First-principles data

## Sc–N bond cleavage in Sc(OH)$_2$(H$_2$O)-NHSc(OH)$_2$(H$_2$O) (a cluster model of ScN) by HF$_2$⁻ in aqueous solution, 3 additional explicit water molecules, 1 M etchant, pathway in which the metal first binds the incoming group
PBE0-D3(BJ)/SMD//B3LYP-D4 results
remark: this method missed its lab check; includes the metal's uptake of water; the metal may hold too few waters; forms with a further bridge, which can be much lower, were left out
Gibbs energy of the reactant complex relative to the separated reactants (25 °C): -58.7 kJ/mol
Gibbs energy of the first transition state relative to the separated reactants (Sc-F forms, 25 °C): -34.0 kJ/mol
Gibbs energy of the first intermediate relative to the separated reactants (with the bond whole and a new group other than water on the metal, 25 °C): -88.6 kJ/mol
Gibbs energy of the second transition state relative to the separated reactants (Sc-F forms, 25 °C): -50.6 kJ/mol
Gibbs energy of the second intermediate relative to the separated reactants (with the bond whole and a new group other than water on the metal, 25 °C): -107.6 kJ/mol
Gibbs energy of the third transition state relative to the separated reactants (Sc-N breaks and H transfer, 25 °C): -63.4 kJ/mol

## Si-Si bond cleavage in SiH(SiH$_3$)(OH)-SiH$_3$ (a cluster model of silicon) by HF in aqueous solution, 3 extra explicit H2O, [etchant] = 1 M, associative pathway
DLPNO-CCSD(T)/CBS//B3LYP-D4 plus ωB97M-V/SMD solvation results
remark: this method missed its lab check
Gibbs energy of the reactant complex relative to the separated reactants (25 °C): 24.0 kJ/mol
Gibbs energy of the intermediate relative to the separated reactants (adduct, 25 °C): 76.1 kJ/mol
Gibbs energy of the second transition state relative to the separated reactants (Si-Si breaks and 2 H transfers, 25 °C): 97.1 kJ/mol
Gibbs energy of the product complex relative to the separated reactants (25 °C): -91.7 kJ/mol

## aqueous cleavage of the Si-N bond of Si(NH2)3-NHSiH3 (a cluster model of silicon nitride) by NH2OH (by its O), 3 extra explicit H2O, [etchant] = 1 M, associative pathway
ωB97M-V/C-PCM//B3LYP-D4 results
remark: this method missed its lab check
Gibbs energy of the reactant complex relative to the separated reactants (25 °C): 30.1 kJ/mol
Gibbs energy of the first transition state relative to the separated reactants (Si-O forms and H transfer, 25 °C): 88.1 kJ/mol
Gibbs energy of the first intermediate relative to the separated reactants (adduct, 25 °C): 19.6 kJ/mol
Gibbs energy of the second intermediate relative to the separated reactants (adduct, 25 °C): 72.1 kJ/mol
Gibbs energy of the third transition state relative to the separated reactants (Si-N breaks and H transfer, 25 °C): 78.7 kJ/mol
Gibbs energy of the product complex relative to the separated reactants (25 °C): -11.2 kJ/mol

## aqueous cleavage of the Sn-O bond of Sn(OH)3-OZn(OH)(H2O)2 (a cluster model of an oxide of In, Ga, Zn or Sn, such as IGZO or ITO) by acid hydrolysis with H3O⁺, hydrolysis in 1 M etchant with 3 extra explicit solvent waters
r2SCAN-D4/SMD//B3LYP-D4 results
remark: this method missed its lab check; includes the metal's uptake of water; the metal may hold too few waters; forms with a further bridge, which can be much lower, were left out
Gibbs energy of the reactant complex relative to the separated reactants (25 °C): -118.3 kJ/mol
Gibbs energy of the transition state relative to the separated reactants (Sn-O breaks, 25 °C): -42.1 kJ/mol
Gibbs energy of the product complex relative to the separated reactants (25 °C): -92.4 kJ/mol

## aqueous cleavage of the Si-O bond of Si(OH)2-O in the ring Si(OH)2O(SiH2O) (a cluster model of strained SiO2) by F⁻, 3 extra explicit H2O, [etchant] = 1 M, associative pathway
r2SCAN-D4/SMD//B3LYP-D4 results
remark: this method missed its lab check
Gibbs energy of the reactant complex relative to the separated reactants (25 °C): -0.8 kJ/mol
Gibbs energy of the first transition state relative to the separated reactants (Si-F forms, 25 °C): 15.9 kJ/mol
Gibbs energy of the intermediate relative to the separated reactants (adduct, 25 °C): -34.8 kJ/mol
Gibbs energy of the second transition state relative to the separated reactants (Si-O breaks, 25 °C): -35.0 kJ/mol
Gibbs energy of the product complex relative to the separated reactants (25 °C): -85.1 kJ/mol

## Si–N bond cleavage in Si(CH$_3$)(OH)$_2$-NHSiH$_3$ (a cluster model of SiCN) by HF$_2$⁻ in aqueous solution, 3 extra explicit H2O, [etchant] = 1 M, associative pathway
ωB97M-V/SMD//B3LYP-D4 results
remark: this method missed its lab check
Gibbs energy of the reactant complex relative to the separated reactants (25 °C): 17.0 kJ/mol
Gibbs energy of the first transition state relative to the separated reactants (Si-F forms, 25 °C): 63.0 kJ/mol
Gibbs energy of the intermediate relative to the separated reactants (adduct, 25 °C): 10.3 kJ/mol
Gibbs energy of the product complex relative to the separated reactants (25 °C): -22.2 kJ/mol

## silicon–carbon bond scission by the HF$_2$⁻ ion in water for SiC or SiCO modeled as the cluster Si(CH$_2$SiH$_3$)$_2$(OH)-CH$_2$SiH$_3$, 3 extra explicit H2O, [etchant] = 1 M, associative pathway
LC-ωPBE-D3(BJ)/SMD//B3LYP-D4 results
remark: this method missed its lab check
Gibbs energy of the reactant complex relative to the separated reactants (25 °C): 21.8 kJ/mol
Gibbs energy of the first transition state relative to the separated reactants (Si-F forms, 25 °C): 85.1 kJ/mol
Gibbs energy of the intermediate relative to the separated reactants (adduct, 25 °C): 67.6 kJ/mol
Gibbs energy of the second transition state relative to the separated reactants (Si-C breaks and H transfer, 25 °C): 172.2 kJ/mol
Gibbs energy of the product complex relative to the separated reactants (25 °C): -65.8 kJ/mol

## solution-phase Si-Si bond oxidation of Si(SiH$_3$)$_3$-SiH$_3$ (Si cluster model, oxidizer: H$_2$O$_2$, solvent: water), 3 additional explicit water molecules, 1 M etchant, stepwise oxidation
ωB97M-V/SMD//B3LYP-D4 results
remark: this method missed its lab check
Gibbs energy of the reactant complex relative to the separated reactants (25 °C): 30.0 kJ/mol
Gibbs energy of the intermediate relative to the separated reactants (with the bond whole, 25 °C): 104.0 kJ/mol
Gibbs energy of the second transition state relative to the separated reactants (Si-O forms, Si-Si breaks, O-O breaks and H transfer, 25 °C): 128.5 kJ/mol
Gibbs energy of the product complex relative to the separated reactants (25 °C): -438.3 kJ/mol

## oxidation of the germanium model compound GeH(GeH$_3$)(OH)–GeH$_3$ at its Ge–Ge bond with AcOOH in water, 3 additional explicit water molecules, 1 M etchant, stepwise oxidation
ωB97M-V/SMD//B3LYP-D4 results
remark: this method missed its lab check
Gibbs energy of the reactant complex relative to the separated reactants (25 °C): 12.4 kJ/mol
Gibbs energy of the first transition state relative to the separated reactants (Ge-O forms and 2 H transfers, 25 °C): 79.7 kJ/mol
Gibbs energy of the first intermediate relative to the separated reactants (adduct, 25 °C): 79.2 kJ/mol
Gibbs energy of the second intermediate relative to the separated reactants (adduct, 25 °C): 19.3 kJ/mol
Gibbs energy of the product complex relative to the separated reactants (25 °C): -358.7 kJ/mol

## aqueous-phase Si-C bond scission by acidic hydrolysis (H$_3$O⁺) in the Si(OH)$_3$-CH$_2$SiH$_3$ cluster model of SiC or SiCO, adduct-free direct pathway, 1 M etchant, 6 added explicit waters
r2SCAN-D4/SMD//B3LYP-D4 results
remark: this method missed its lab check; probably too high, as the hydronium must stay beside the bond
Gibbs energy of the reactant complex relative to the separated reactants (25 °C): 12.3 kJ/mol
Gibbs energy of the first transition state relative to the separated reactants (H transfer, 25 °C): 140.1 kJ/mol
Gibbs energy of the intermediate relative to the separated reactants (with the bond whole, 25 °C): 129.6 kJ/mol
Gibbs energy of the second transition state relative to the separated reactants (Si-O forms and Si-C breaks, 25 °C): 133.9 kJ/mol
Gibbs energy of the product complex relative to the separated reactants (25 °C): -56.8 kJ/mol

## the aqueous oxidation of the Ge-H bond of GeH(GeH3)2-H (a cluster model of germanium) by HO2⁻, 3 further explicit waters, etchant at 1 mol/L, one-step oxidation
LC-ωPBE-D3(BJ)/SMD//B3LYP-D4 results
remark: this method missed its lab check
Gibbs energy of the reactant complex relative to the separated reactants (25 °C): 17.8 kJ/mol
Gibbs energy of the transition state relative to the separated reactants (Ge-O forms, H-O forms, Ge-H breaks and O-O breaks, 25 °C): 157.7 kJ/mol
Gibbs energy of the product complex relative to the separated reactants (25 °C): -334.3 kJ/mol

## Ga–As bond cleavage in Ga(OH)$_2$(H$_2$O)-AsH$_2$ (a cluster model of GaAs) by OH⁻ in aqueous solution, 1 further explicit water, etchant at 1 mol/L, hydrolysis
LC-ωPBE-D3(BJ)/SMD//B3LYP-D4 results
remark: this method missed its lab check; includes the metal's uptake of water; the metal may hold too few waters; with so few waters the separated reactants lie too high, so the etchant seems too reactive
Gibbs energy of the reactant complex relative to the separated reactants (25 °C): -67.0 kJ/mol
Gibbs energy of the first transition state relative to the separated reactants (Ga-O forms and Ga-As breaks, 25 °C): 28.0 kJ/mol
Gibbs energy of the intermediate relative to the separated reactants (with the bond broken and no new group other than water on the metal, 25 °C): 9.2 kJ/mol
Gibbs energy of the product complex relative to the separated reactants (25 °C): -69.6 kJ/mol

## aqueous reaction Si(NH$_2$)F$_2$-NHSiH$_3$ + HF$_2$⁻ (Si–N scission, SiN_x cluster model), 3 extra explicit H2O, [etchant] = 1 M, associative pathway
r2SCAN-D4/SMD//B3LYP-D4 results
remark: this method missed its lab check
Gibbs energy of the reactant complex relative to the separated reactants (25 °C): 20.8 kJ/mol
Gibbs energy of the first transition state relative to the separated reactants (Si-F forms and H transfer, 25 °C): 27.0 kJ/mol
Gibbs energy of the first intermediate relative to the separated reactants (adduct, 25 °C): -10.8 kJ/mol
Gibbs energy of the second transition state relative to the separated reactants (2 H transfers, 25 °C): 11.2 kJ/mol
Gibbs energy of the second intermediate relative to the separated reactants (adduct, 25 °C): -11.9 kJ/mol
Gibbs energy of the product complex relative to the separated reactants (25 °C): -98.6 kJ/mol

## oxidation of the Si–H bond in the silicon cluster model Si(SiH$_3$)(OH)$_2$–H by HO$_2$⁻ in aqueous solution, 3 additional explicit water molecules, 1 M etchant, stepwise oxidation
LC-ωPBE-D3(BJ)/SMD//B3LYP-D4 results
remark: this method missed its lab check
Gibbs energy of the reactant complex relative to the separated reactants (25 °C): -14.7 kJ/mol
Gibbs energy of the first transition state relative to the separated reactants (Si-O forms, 25 °C): 21.9 kJ/mol
Gibbs energy of the intermediate relative to the separated reactants (adduct, 25 °C): 6.1 kJ/mol
Gibbs energy of the second transition state relative to the separated reactants (H-O forms, Si-H breaks, O-O breaks and H transfer, 25 °C): 71.2 kJ/mol
Gibbs energy of the product complex relative to the separated reactants (25 °C): -458.6 kJ/mol

## aqueous-phase reaction of OH⁻ with Ge(GeH$_3$)F$_2$-GeH$_3$ (Ge cluster model) that breaks the Ge-Ge bond, 3 extra explicit H2O, [etchant] = 1 M, associative pathway
ωB97M-V/C-PCM//B3LYP-D4 results
remark: this method missed its lab check
Gibbs energy of the reactant complex relative to the separated reactants (25 °C): 45.9 kJ/mol
Gibbs energy of the first intermediate relative to the separated reactants (adduct, 25 °C): -48.2 kJ/mol
Gibbs energy of the second intermediate relative to the separated reactants (with the bond broken and a new group on the center, 25 °C): 29.2 kJ/mol
Gibbs energy of the third transition state relative to the separated reactants (H transfer, 25 °C): 49.1 kJ/mol
Gibbs energy of the product complex relative to the separated reactants (25 °C): -70.3 kJ/mol

## aqueous cleavage of the Si-O bond of Si(OH)2-O in the ring Si(OH)2O(Si(OH)2O) (a cluster model of strained SiO2) by HF with H3O⁺, microsolvated by 3 additional H2O, c(preassociated etchant) = 1 mol/L, associative path
PBE0-D3(BJ)/SMD//B3LYP-D4 results
remark: this method missed its lab check
Gibbs energy of the reactant complex relative to the separated reactants (25 °C): 18.6 kJ/mol
Gibbs energy of the first transition state relative to the separated reactants (Si-F forms and 2 H transfers, 25 °C): 33.0 kJ/mol
Gibbs energy of the first intermediate relative to the separated reactants (adduct, 25 °C): -8.1 kJ/mol
Gibbs energy of the second intermediate relative to the separated reactants (adduct, 25 °C): -4.5 kJ/mol
Gibbs energy of the product complex relative to the separated reactants (25 °C): -86.6 kJ/mol

## the aqueous cleavage of the Si-Si bond of Si(SiH3)(OH)2-SiH3 (a cluster model of silicon) by OH⁻, 3 further explicit waters, etchant at 1 mol/L, associative path
DLPNO-CCSD(T)/CBS//B3LYP-D4 plus ωB97M-V/SMD solvation results
remark: this method missed its lab check
Gibbs energy of the reactant complex relative to the separated reactants (25 °C): -11.1 kJ/mol
Gibbs energy of the first transition state relative to the separated reactants (Si-O forms, 25 °C): 40.2 kJ/mol
Gibbs energy of the first intermediate relative to the separated reactants (adduct, 25 °C): 12.1 kJ/mol
Gibbs energy of the second transition state relative to the separated reactants (Si-Si breaks, 25 °C): 14.1 kJ/mol
Gibbs energy of the second intermediate relative to the separated reactants (with the bond broken and a new group on the center, 25 °C): -20.7 kJ/mol
Gibbs energy of the third transition state relative to the separated reactants (H transfer, 25 °C): -9.1 kJ/mol

## Y-O bond scission by aqueous OH⁻ in Y(OH)$_2$(H$_2$O)-OSi(OH)$_3$ (a model cluster for Y silicate), hydrolysis in 1 M etchant with 3 extra explicit solvent waters
r2SCAN-D4/SMD//B3LYP-D4 results
remark: this method missed its lab check; includes the metal's uptake of water; the metal may hold too few waters; forms with a further bridge, which can be much lower, were left out
Gibbs energy of the reactant complex relative to the separated reactants (25 °C): -60.5 kJ/mol
Gibbs energy of the transition state relative to the separated reactants (Y-O breaks, 25 °C): -32.9 kJ/mol
Gibbs energy of the product complex relative to the separated reactants (25 °C): -35.1 kJ/mol

## In-As bond breaking by HCl(aq) in InAs modeled as an In(OH)$_2$(H$_2$O)-AsH$_2$ cluster, reactants plus 3 explicit H2O, preformed etchant complex conc. 1 M, incoming group attaches to the metal first
PBE0-D3(BJ)/SMD//B3LYP-D4 results
remark: this method missed its lab check; includes the metal's uptake of water; the metal may hold too few waters
Gibbs energy of the reactant complex relative to the separated reactants (25 °C): -57.3 kJ/mol
Gibbs energy of the first transition state relative to the separated reactants (In-Cl forms, 25 °C): -36.4 kJ/mol
Gibbs energy of the first intermediate relative to the separated reactants (with the bond whole and a new group other than water on the metal, 25 °C): -80.6 kJ/mol
Gibbs energy of the second transition state relative to the separated reactants (H transfer, 25 °C): 12.5 kJ/mol
Gibbs energy of the second intermediate relative to the separated reactants (with the bond whole and a new group other than water on the metal, 25 °C): -20.2 kJ/mol
Gibbs energy of the third transition state relative to the separated reactants (In-As breaks, 25 °C): -5.7 kJ/mol

## F⁻ attack on GeF$_3$-H in water with cleavage of the Ge–H bond, 3 extra explicit H2O, [etchant] = 1 M, associative pathway
r2SCAN-D4/SMD//B3LYP-D4 results
remark: this method missed its lab check
Gibbs energy of the reactant complex relative to the separated reactants (25 °C): 27.2 kJ/mol
Gibbs energy of the intermediate relative to the separated reactants (adduct, 25 °C): -23.6 kJ/mol
Gibbs energy of the second transition state relative to the separated reactants (Ge-F forms, Ge-H breaks and 3 H transfers, 25 °C): 41.5 kJ/mol
Gibbs energy of the product complex relative to the separated reactants (25 °C): -70.9 kJ/mol

## aqueous reaction in which F⁻ breaks the Ge-Ge bond of the Ge model cluster Ge(GeH$_3$)$_2$(OH)-GeH$_3$, adduct-free direct pathway, 1 M etchant, 3 added explicit waters
ωB97M-V/SMD//B3LYP-D4 results
remark: this method missed its lab check
Gibbs energy of the reactant complex relative to the separated reactants (25 °C): 27.3 kJ/mol
Gibbs energy of the intermediate relative to the separated reactants (with the bond broken and a new group on the center, 25 °C): 107.6 kJ/mol
Gibbs energy of the second transition state relative to the separated reactants (H transfer, 25 °C): 129.8 kJ/mol
Gibbs energy of the product complex relative to the separated reactants (25 °C): 56.1 kJ/mol

## silicon–carbon bond scission by the HF$_2$⁻ ion in water for SiC or SiCO modeled as the cluster Si(OH)$_2$F-CH$_2$SiH$_3$, 3 extra explicit H2O, [etchant] = 1 M, associative pathway
ωB97M-V/SMD//B3LYP-D4 results
remark: this method missed its lab check
Gibbs energy of the reactant complex relative to the separated reactants (25 °C): 11.3 kJ/mol
Gibbs energy of the first transition state relative to the separated reactants (Si-F forms and H transfer, 25 °C): 64.2 kJ/mol
Gibbs energy of the intermediate relative to the separated reactants (adduct, 25 °C): 22.8 kJ/mol
Gibbs energy of the second transition state relative to the separated reactants (Si-C breaks and H transfer, 25 °C): 135.0 kJ/mol
Gibbs energy of the product complex relative to the separated reactants (25 °C): -96.1 kJ/mol

## aqueous cleavage of the Si-O bond of Si(CH3)3-OSiH3 (a cluster model of a low-k organosilicate) by acetic acid, 3 extra explicit H2O, [etchant] = 1 M, associative pathway
LC-ωPBE-D3(BJ)/SMD//B3LYP-D4 results
remark: this method missed its lab check
Gibbs energy of the reactant complex relative to the separated reactants (25 °C): 25.2 kJ/mol
Gibbs energy of the first transition state relative to the separated reactants (Si-O forms, 25 °C): 118.6 kJ/mol
Gibbs energy of the intermediate relative to the separated reactants (adduct, 25 °C): 114.2 kJ/mol
Gibbs energy of the product complex relative to the separated reactants (25 °C): 48.3 kJ/mol

## the aqueous cleavage of the Hf-N bond of Hf(OH)3-NHHf(OH)3 (a cluster model of the oxidised surface of a nitride of Hf) by HCl, 3 further explicit waters, etchant at 1 mol/L, its parts already together, a path on which the metal first binds the new group
ωB97M-V/SMD//B3LYP-D4 results
remark: this method missed its lab check; includes the metal's uptake of water; the metal may hold too few waters; forms with a further bridge, which can be much lower, were left out
Gibbs energy of the reactant complex relative to the separated reactants (25 °C): -192.4 kJ/mol
Gibbs energy of the first transition state relative to the separated reactants (Hf-Cl forms, 25 °C): -170.4 kJ/mol
Gibbs energy of the intermediate relative to the separated reactants (with the bond whole and a new group other than water on the metal, 25 °C): -219.4 kJ/mol
Gibbs energy of the second transition state relative to the separated reactants (Hf-N breaks, 25 °C): -156.8 kJ/mol
Gibbs energy of the product complex relative to the separated reactants (25 °C): -242.9 kJ/mol

## aqueous oxidation of the Si-H bond of Si(OSiH3)3-H (a cluster model of silicon's native oxide) by H2O2 with HCl, 3 additional explicit water molecules, 1 M preassociated etchant, stepwise oxidation
LC-ωPBE-D3(BJ)/SMD//B3LYP-D4 results
remark: this method missed its lab check
Gibbs energy of the reactant complex relative to the separated reactants (25 °C): 39.1 kJ/mol
Gibbs energy of the intermediate relative to the separated reactants (adduct, 25 °C): 91.2 kJ/mol
Gibbs energy of the second transition state relative to the separated reactants (H-O forms, Si-H breaks and O-O breaks, 25 °C): 137.3 kJ/mol
Gibbs energy of the product complex relative to the separated reactants (25 °C): -436.3 kJ/mol

## the aqueous cleavage of the Si-Si bond of Si(OH)3-SiH3 (a cluster model of silicon) by water (helped by ethylenediamine), 3 further explicit waters, etchant at 1 mol/L, associative path
ωB97M-V/SMD//B3LYP-D4 results
remark: this method missed its lab check
Gibbs energy of the reactant complex relative to the separated reactants (25 °C): -2.1 kJ/mol
Gibbs energy of the first transition state relative to the separated reactants (Si-O forms and 2 H transfers, 25 °C): 49.2 kJ/mol
Gibbs energy of the first intermediate relative to the separated reactants (adduct, 25 °C): 35.4 kJ/mol
Gibbs energy of the second transition state relative to the separated reactants (Si-Si breaks, 25 °C): 39.5 kJ/mol
Gibbs energy of the second intermediate relative to the separated reactants (with the bond broken and a new group on the center, 25 °C): -2.8 kJ/mol
Gibbs energy of the third intermediate relative to the separated reactants (with the bond broken and a new group on the center, 25 °C): -0.4 kJ/mol

## wet-etch reaction in which aqueous HF$_2$⁻ breaks the Si-Si bond of silicon modeled as a Si(SiH$_3$)$_3$-SiH$_3$ cluster, 3 extra explicit H2O, [etchant] = 1 M, associative pathway
r2SCAN-D4/SMD//B3LYP-D4 results
remark: this method missed its lab check
Gibbs energy of the reactant complex relative to the separated reactants (25 °C): 30.7 kJ/mol
Gibbs energy of the first transition state relative to the separated reactants (Si-F forms and 2 H transfers, 25 °C): 72.8 kJ/mol
Gibbs energy of the intermediate relative to the separated reactants (adduct, 25 °C): 70.3 kJ/mol
Gibbs energy of the second transition state relative to the separated reactants (Si-Si breaks and H transfer, 25 °C): 136.7 kJ/mol
Gibbs energy of the product complex relative to the separated reactants (25 °C): -13.3 kJ/mol

## Si(NH$_2$)(OH)$_2$-NH$_2$ + H$_3$PO$_4$ reaction in water (Si–N bond breaking, silicon nitride cluster model), 3 extra explicit H2O, [etchant] = 1 M, associative pathway
r2SCAN-D4/SMD//B3LYP-D4 results
remark: this method missed its lab check
Gibbs energy of the reactant complex relative to the separated reactants (25 °C): -30.1 kJ/mol
Gibbs energy of the first transition state relative to the separated reactants (Si-O forms, 25 °C): -8.0 kJ/mol
Gibbs energy of the first intermediate relative to the separated reactants (adduct, 25 °C): -42.4 kJ/mol
Gibbs energy of the second transition state relative to the separated reactants (2 H transfers, 25 °C): -34.6 kJ/mol
Gibbs energy of the second intermediate relative to the separated reactants (adduct, 25 °C): -77.3 kJ/mol
Gibbs energy of the third transition state relative to the separated reactants (Si-N breaks, 25 °C): -41.4 kJ/mol

## aqueous cleavage of the Si-Si bond of SiH3-SiH3 (a cluster model of silicon) by HF2⁻ with NH4⁺, microsolvated by 3 additional H2O, c(preassociated etchant) = 1 mol/L, associative path
PBE0-D3(BJ)/SMD//B3LYP-D4 results
remark: this method missed its lab check
Gibbs energy of the reactant complex relative to the separated reactants (25 °C): 26.0 kJ/mol
Gibbs energy of the first transition state relative to the separated reactants (Si-F forms, 25 °C): 79.5 kJ/mol
Gibbs energy of the intermediate relative to the separated reactants (adduct, 25 °C): 64.6 kJ/mol
Gibbs energy of the second transition state relative to the separated reactants (Si-Si breaks and H transfer, 25 °C): 104.6 kJ/mol
Gibbs energy of the product complex relative to the separated reactants (25 °C): -52.1 kJ/mol

## Si–O bond cleavage in Si(OSiH$_3$)$_2$(OH)-OSiH$_3$ (a cluster model of SiO$_2$) by NH$_2$O⁻ in aqueous solution, 3 extra explicit H2O, [etchant] = 1 M, associative pathway
PBE0-D3(BJ)/SMD//B3LYP-D4 results
remark: this method missed its lab check
Gibbs energy of the reactant complex relative to the separated reactants (25 °C): -26.3 kJ/mol
Gibbs energy of the first transition state relative to the separated reactants (Si-O forms and 2 H transfers, 25 °C): 36.4 kJ/mol
Gibbs energy of the first intermediate relative to the separated reactants (adduct, 25 °C): -1.5 kJ/mol
Gibbs energy of the second transition state relative to the separated reactants (Si-O forms, 25 °C): 49.6 kJ/mol
Gibbs energy of the second intermediate relative to the separated reactants (adduct, 25 °C): 37.3 kJ/mol
Gibbs energy of the third transition state relative to the separated reactants (Si-O breaks and H transfer, 25 °C): 38.6 kJ/mol

## aqueous oxidation of the Si-Si bond of Si(GeH3)2(OH)-SiH3 (a cluster model of SiGe) by peracetic acid, 3 additional explicit water molecules, 1 M etchant, stepwise oxidation
ωB97M-V/SMD//B3LYP-D4 results
remark: this method missed its lab check
Gibbs energy of the reactant complex relative to the separated reactants (25 °C): 17.4 kJ/mol
Gibbs energy of the first transition state relative to the separated reactants (Si-O forms and 2 H transfers, 25 °C): 80.7 kJ/mol
Gibbs energy of the intermediate relative to the separated reactants (adduct, 25 °C): 76.9 kJ/mol
Gibbs energy of the second transition state relative to the separated reactants (Si-O forms, Si-Si breaks and O-O breaks, 25 °C): 90.9 kJ/mol
Gibbs energy of the product complex relative to the separated reactants (25 °C): -505.5 kJ/mol

## Ti-O bond breaking by H$_2$SO$_4$(aq) in TiO$_2$ modeled as a Ti(OH)$_3$-OTi(OH)$_3$ cluster, reactants plus 3 explicit H2O, preformed etchant complex conc. 1 M, incoming group attaches to the metal first
ωB97M-V/SMD//B3LYP-D4 results
remark: this method missed its lab check; includes the metal's uptake of water; the metal may hold too few waters; forms with a further bridge, which can be much lower, were left out
Gibbs energy of the reactant complex relative to the separated reactants (25 °C): -17.9 kJ/mol
Gibbs energy of the first transition state relative to the separated reactants (Ti-O forms, 25 °C): 26.4 kJ/mol
Gibbs energy of the intermediate relative to the separated reactants (with the bond whole and a new group other than water on the metal, 25 °C): -34.9 kJ/mol
Gibbs energy of the product complex relative to the separated reactants (25 °C): -12.4 kJ/mol